Within r²SCAN, T2-MgAl2C2 [P-3m1] is found to have a formation enthalpy of -0.19 eV/atom.